DFT results

We ran HSE06-D3(BJ)//r2SCAN+rVV10 on the etch step (*O)SiF3 + H(g) → *O• + SiHF3(g) (H• breaking the last Si-O back bond, from the Si side; once the site has reacted with 1 HF) on α-quartz SiO2(0001) with 9.7 geminal silanols per nm² (1.44 nm² cell) (remark: not checked against measurements) and found that its adsorption energy ΔE_ads of the unreacted species (more negative = more strongly bound) is -0.01 eV, its overall reaction energy (isolated reactants to isolated products) is 2.08 eV, its reaction energy before product desorption (relative to isolated reactants) is 1.68 eV and its desorption energy E_des of the volatile product is 0.40 eV.

When a complex of the O vacancy and O-site C in HfO2 [Pca21] (charge +3, spin 1/2, on the O site with 3 Hf at a mean 2.10 Å and the O site with 4 Hf at a mean 2.18 Å, about C1 symmetry, nucleus: Hf with 5 O at 2.05 to 2.13 Å and 1 C at 2.20 Å, 2.2 Å from the atom with the most spin) is calculated with PBEsol on HSE06 geometries (remark: the electron may be partly the host's own; the isotropic part lacks core polarization), the isotropic component of the ¹⁷⁷Hf hyperfine tensor is 50.4 MHz and the dipolar ¹⁷⁷Hf hyperfine coupling constant T (A∥ = a_iso + 2T) is 6.99 MHz.

We ran RPBE//r2SCAN+rVV10 on β-Si3N4(0001) with 6.0 F and 6.0 NH per nm², after adsorbing 4.0 HF per nm² (1.50 nm² cell) (remark: a rebuilt layer, which a real surface needn't reach) and found that its modification-induced vacuum level shift, measured against the potential deep inside the slab is -0.29 eV.

When Zr on Al's site next to Zr on Al's site in wurtzite AlN [P63mc] (charge -1, spin 1/2, about Cs symmetry, nucleus: Al with 4 N at 1.83 to 1.90 Å, 3.25 Å from the atom with the most spin, mean of 2 alike) is calculated with DD-PBE0 on HSE06 geometries, the ²⁷Al quadrupolar coupling constant is -3.35 MHz and the Voronoi spin population of the atom is 0.005 electrons.

When an O atom (neighbours Zn at 1.93 Å (which has 4 O), Zn at 1.96 Å (4 O), Ga at 2.00 Å (5 O), Ga at 2.08 Å (5 O); 2.51 Å from the defect) at interstitial H (charge -1; as H on metal; nearest metals Ga at 1.6 Å, Zn at 2.3 Å, Zn at 2.4 Å, Ga at 2.7 Å and Zn at 3.1 Å) in a-In–Ga–Zn–O with cation ratio In:Ga:Zn = 1:3:2 is calculated with HSE06 on r2SCAN geometries (remark: such values missed their lab check; a learned potential made the glass; usually not the lowest form at this charge), the electric quadrupole coupling constant C_Q of the O-17 nucleus is 2.28 MHz and the asymmetry parameter of the nuclear quadrupole interaction is 0.79.

When the reaction Rh(acac)(cod)* → Rh(cod)* + acac* on Rh(111) precovered with 5.7 CO per nm² (1.57 nm² cell, acac: acetylacetonate, cod: 1,5-cyclooctadiene) is calculated with RPBE//rev-vdW-DF2 (remark: DFT didn't follow the whole path), the E_TS − E(gas-phase reactant) is 1.38 eV.

We ran r2SCAN-D4//ωB97X-D3(BJ) on the gas-phase ion-pair formation e⁻ + CoCp(C2Me2) → CoCp⁻ + MeC≡CMe⁺ + e⁻ (C2Me2: 2-butyne) (remark: not checked against measurements; a ground state's spin is unsure; a structure keeps a stray imaginary mode) and found that its reaction threshold energy from thermochemistry at 0 K is 10.46 eV.

We ran HSE06 on r2SCAN geometries on an O atom (bonded to 3 In and 1 Ga; 2.68 Å from the defect) at an O vacancy holding one H (charge +1; as H on metal; the missing O was bonded to 3 In and 1 Ga; nearest metals Ga at 2.0 Å, In at 2.1 Å, In at 2.2 Å, In at 2.4 Å and In at 3.6 Å) in amorphous indium-gallium oxide (3:1 In:Ga) (remark: such values missed their lab check; a learned potential made the glass) and found that its electric quadrupole coupling constant C_Q of the O-17 nucleus is -2.03 MHz.

We ran rev-vdW-DF2 on the band of the bend of GeH bonded to B, Ge and two Si (mixed with the Ge-B stretch of BH2 bonded to two Ge; 2 modes per cell) at the reacting site after the step BH3(g) + H* → BH2* + H2(g) (at a surface Ge atom next to Ge) on hydrogen-covered 2×1 silicon (001) surface (supercell cross-section 2.4 nm²) (remark: the product may have lower forms) and found that its harmonic vibrational frequency (intensity-weighted average) is 524 cm⁻¹.

We ran r2SCAN on HSE06 geometries on a complex of the La vacancy and La-site Si in hexagonal La2O3 [P-3m1] (charge -1, spin 1/2, about C1 symmetry, nucleus: La with 7 O at 2.35 to 2.67 Å, 2.49 Å from the atom with the most spin, mean of 2 alike) (remark: this charge is never the stable one; the isotropic part lacks core polarization) and found that its A_iso(¹³⁹La) is -28.1 MHz and its anisotropic HF constant b of ¹³⁹La (defined by A∥ = a + 2b) is 2.02 MHz.

When a complex of Si-site Ge and C on the Si site in 4H-SiC (4H, 0 charge state, two Si sites coordinated by 4 C (1.89–1.90 Å) and by 4 C (1.88–1.89 Å) respectively) is calculated with r2SCAN (remark: such values missed their lab check), the initial-state ΔE_B(C 1s) w.r.t. perfect crystal (one atom at r = 3.1 Å from defect center, higher-valued of 2 site types at this r) is 0.75 eV, the Si 2p initial-state CLS (binding-energy scale, perfect-crystal reference) of one atom at a distance of 3.4 Å from the defect centre is 0.01 eV, the C 1s initial-state CLS (binding-energy scale, perfect-crystal reference) of one atom at a distance of 3.9 Å from the defect centre is 0.13 eV, the initial-state chemical shift of the Si 2p binding energy with respect to the defect-free host, averaged over 3 atoms located 4.0 Å from the center of the defect is 0.00 eV and the Si 2p initial-state CLS (binding-energy scale, perfect-crystal reference) of one atom at a distance of 4.5 Å from the defect centre is -0.02 eV.

When the gas-phase dissociation VCp(OH) → V(OH) + Cp is calculated with PBE0-D3(BJ)//ωB97X-D3(BJ) (remark: not checked against measurements), the D_0 is 4.48 eV.

When a surface O atom (bonded to H and 2 Zr, and to Hf of the adsorbate; 0.2 Å above the adsorbate-free surface's top heavy atom) beside the adsorbed product of the step O-Hf(NMe2)3* + H2O → O-Hf(NMe2)2(OH)* + HNMe2 (earlier: Hf(NMe2)4 binds at O-H and loses NMe2 as HNMe2) on hydroxylated monoclinic ZrO2(001), with 7.5 bridging OH per nm² (coverage 0.93 per nm²) is calculated with HSE06 ΔSCF on r2SCAN+rVV10 geometries (remark: its lab check passed, but had no case like this; the product may have lower forms), the E_B(O 1s) (adsorbate-free surface E_vac = 0, calibrated to one experimental line) is 536.98 eV and the ΔBE(O 1s) vs. the substrate peak is 1.94 eV.

We ran RPBE on S diffusion along the Σ5 (001) twist grain boundary in fcc Ir (remark: the same calculation in r2SCAN missed its lab check) and found that its activation enthalpy of diffusion in the [310] direction, including any defect formation enthalpy is 2.04 eV and its activation enthalpy of diffusion in the [-130] direction, including any defect formation enthalpy is 2.04 eV.

When a complex of the Ga vacancy and Ga-site Hf in β-Ga2O3 [C2/m] (at Ga sites with 4 O neighbors (average 1.84 Å) and 4 O neighbors (average 1.84 Å), spin moment 2 μB in the +2 charge state and 1 μB in the +1 charge state) is calculated with HSE06 (remark: one charge is never the lowest (negative U); the pair isn't bound at some charges; the host also self-traps holes; such energies were too low in their lab check), the vertical hole photoionization energy of the defect in charge state +2 is 3.79 eV.

We ran rev-vdW-DF2 on r2SCAN+rVV10 geometries on the reaction Sn-O + H2O → Sn-OH + H-O of one molecule with one Sn-O bond in amorphous SnO2 (at the bond with the lowest transition state found) (remark: barely checked against measurements; a learned potential made the glass; probably about 0.2 eV too low, to judge by coupled cluster on molecules; the search is unsure in glasses with a metal; the molecule may have easier ways to react; the attacked bond doesn't fully break) and found that its transition-state energy above the molecule's lowest state beside the bond is 0.02 eV.

We ran RPBE on r2SCAN geometries on Sb on Co's site in CoSi2 [Fm-3m] (remark: not checked against measurements) and found that its defect formation energy of dissolved Sb, chemical potentials fixed by bulk Sb and bulk Co is 3.82 eV.

When an ordered monolayer of the carboxylic acid C13H23F3O2 (R-COOH → RCOO* + ½ H2, R = 12,12,12-trifluorododecyl) on bare W(110) (4.72 molecules per nm², 1 per cell) is calculated with rev-vdW-DF2 (remark: this kind of calculation missed its lab check; a carboxylate has bent over, and binds through its carbon too), the SAM thickness (uncoated surface's top atom to molecules' top atom, H atoms excluded) is 15.8 Å.

When a complex of H in an interstitial position and the Ga vacancy in cubic GaP (charge -2, C3v symmetry, local vibrational mode: the highest of 3, mainly a stretch of P-H) is calculated with RPBE at r2SCAN's lattice, the harmonic mode frequency ω (64-site supercell, Brillouin zone sampled at one point) is 2271 cm⁻¹.

When the band of the symmetric C-H stretch of CH3 bonded to C (one mode per cell) at the reacting site before the step O-H* + O-ZnEt* → (O)2Zn* + C2H6 (earlier: ZnEt2 binds at O-H and loses Et as C2H6) on amorphous InGaZnO4 surface carrying 6.9 × 10¹⁴ OH/cm² (supercell cross-section 1.2 nm²) is calculated with PBEsol (remark: such values missed their lab check in r2SCAN+rVV10; one small patch, and a learned potential made the glass), the harmonic frequency is 2923 cm⁻¹.

When an In atom (with a share of the trapped electrons; neighbours O at 2.19, 2.20 and 2.46 Å; nearest metal In at 3.01 Å; 2.85 Å from the defect) at interstitial H (charge -1; as a hydroxyl; nearest metals Ga at 2.5 Å, Ga at 2.6 Å, In at 2.9 Å, In at 3.1 Å and Ga at 3.3 Å) in amorphous indium-gallium oxide (1:2 In:Ga) is calculated with LAK on r2SCAN geometries (remark: such values missed their lab check, which had only other elements; a learned potential made the glass; it may ionize in a larger cell; metals trap two of the electrons, and in HSE06 such forms are almost never as stable as charge +1), the ¹¹⁵In NQCC (C_Q) is 300 MHz and the asymmetry parameter of the nuclear quadrupole interaction is 0.33.

We ran RPBE//rev-vdW-DF2 on SiHCl2 on Si-terminated NbSi2(10-12) with 13.7 preadsorbed Si atoms per nm² (cell cross-section 1.53 nm^2) (remark: the same calculation in rev-vdW-DF2 missed its lab check on clean surfaces; the surface itself rearranges; the layer has a lower arrangement that the search missed) and found that its formation energy E_f with respect to gaseous HCl, SiH4 and H2 is -1.84 eV and its ΔΔE_ads vs. clean surface (positive = weaker binding) is -0.29 eV.

We ran r2SCAN+rVV10 + harmonic transition-state theory on rescaled rev-vdW-DF2 geometries and vibrations on outward migration of atomic oxygen at the silicon-terminated (011) surface of PtSi (b < a < c setting, O coverage 1.3 nm⁻², lowest-energy site ≤ 2.37 Å deep → lowest-energy surface site) (remark: not checked against measurements; metastable, as a structure with a displaced host atom lies lower; the saddle leads to a state with a displaced host atom) and found that its lg(k/s⁻¹) at 200 °C is 0.2, its lg(k/s⁻¹) at 300 °C is 2.4 and its lg(k/s⁻¹) at 400 °C is 4.0.

When a complex of Ga-site Sn and Ga-site Fe in wurtzite GaN [P63mc] (charge 0, spin 2, about Cs symmetry, nucleus: Ga with 4 N at 1.92 to 1.96 Å, 3.26 Å from the atom with the most spin, mean of 2 alike) is calculated with HSE06 (remark: the isotropic part lacks core polarization), the ⁶⁹Ga isotropic hyperfine coupling is 4.45 MHz and the b(⁶⁹Ga) (axial hf term, A∥ = a + 2b) is 0.61 MHz.

When a gas-phase intermediate on the protolysis route from PtF6 + HCl to PtClF5 + HF (triplet, whose only reacting bonds are the old Pt-F and the new H-F) is calculated with ωB97X-D3(BJ), the scissile Pt–F bond distance is 2.10 Å, the Mayer bond order of the reaction's scissile Pt–F bond is 0.35, the scissile H–Cl bond distance is 1.87 Å, the Mayer bond order of the reaction's scissile H–Cl bond is 0.25, the platinum–chlorine distance for the bond that the reaction forms is 3.66 Å and the Mayer bond order of the Pt–Cl bond formed in the reaction is 0.00.

When the ligand-exchange pathway from MoCl5 + Al(C2H5)3 to Mo(C2H5)Cl4 + Al(C2H5)2Cl in the gas phase is calculated with PBE0-D3(BJ)//ωB97X-D3(BJ) (remark: not checked against measurements), the enthalpy change of the reaction at 298 K is -113.5 kJ mol⁻¹.

When the band of the antisymmetric Si-O stretch of O bonded to C and Si (one mode per cell) at the reacting site after the step O-H* + SiPh(OMe)3 → O-SiPh(OMe)2* + MeOH on OH-terminated α-Al2O3(0001) with 15.3 bridging OH nm⁻² (supercell cross-section 1.4 nm²) is calculated with PBEsol (remark: the product may have lower forms), the d_avg of the bonds involved in the stretching mode is 1.665 Å.

When a surface O atom (bonded to H and 2 Zn; donating an H bond to O; 0.1 Å above the adsorbate-free surface's top heavy atom) beside intact adsorbed C2H4 on hydroxylated wurtzite ZnO(0001) (5.6 bridging OH/nm²) (0.92 nm⁻² coverage) is calculated with PBEsol ΔSCF on r2SCAN+rVV10 geometries (remark: the slab has an unscreened polarization field; the slab's own field lowers the top's lines by roughly 0.2 eV against the substrate's; a bond of the surface opens), the E_B(O 1s) (adsorbate-free surface E_vac = 0, calibrated to one experimental line) is 533.97 eV and the ΔBE(O 1s) vs. the substrate peak is 0.45 eV.

When the reaction RuOF4* → RuOF3* + F* on Ru(0001) precovered with 5.9 CH3 per nm² (1.02 nm² cell) is calculated with RPBE//rev-vdW-DF2 (remark: the saddle has no imaginary mode on a rigid slab), the activation energy from the adsorbed reactant is 0.40 eV and the difference in gas-referenced transition-state energy between the covered and clean surfaces (covered − clean) is 0.93 eV.

We ran LC-ωPBE-D3(BJ)/SMD//B3LYP-D4 with no outer waters on the aqueous conversion of [Y(C2O4)2(H2O)4]⁻ (dodecahedral, singlet, ligand bound by 4 carboxyl O) to [Y(C2O4)2(H2O)5]⁻ (capped square antiprismatic, singlet, ligand bound by 4 carboxyl O) (balanced by liquid water; ligand, in any protonation state: oxalate) (remark: not checked against measurements) and found that its ΔG° at 25 °C is 26.3 kJ mol⁻¹.

When an O atom (bonded to 1 In, 1 Ga and 1 Zn; 3.44 Å from the defect) at an O vacancy with one H 4.0 Å away (charge -1; as H on metal; the missing O was bonded to 2 In and 2 Zn; the metals nearest to the vacant site are In at 1.3 Å, In at 1.7 Å, In at 2.8 Å, Zn at 3.8 Å and Ga at 3.8 Å) in amorphous In-Ga-Zn oxide (In:Ga:Zn = 3:1:2) is calculated with HSE06 on r2SCAN geometries (remark: such values missed their lab check; a learned potential made the glass; metals trap two of the electrons, and in HSE06 such forms are almost never as stable as charge +1), the electric quadrupole coupling constant C_Q of the O-17 nucleus is 6.10 MHz.

We ran HSE06 on interstitial O near the monoclinic ZrO2(001)/amorphous SiO2 interface (2.4 Å into the monoclinic ZrO2 from interface 1, bonded to 1 O at charge +2, bonded to 1 Si + 1 Zr at charge -2) (remark: one site in one model; a metastable level; the defect moves or rebonds away from this site; this method missed its lab check) and found that its vertical charge-transition level from +1 to 0, measured from the m-ZrO2 valence-band maximum is 2.80 eV, its lattice relaxation energy following the vertical +1 → 0 transition is 1.74 eV, its vertical charge-transition level from 0 to +1, measured from the m-ZrO2 valence-band maximum is -0.02 eV, its lattice relaxation energy following the vertical 0 → +1 transition is 1.08 eV and its mass-weighted structural difference between the equilibrium geometries in charge states +1 and 0 is 3.8 amu^½ Å.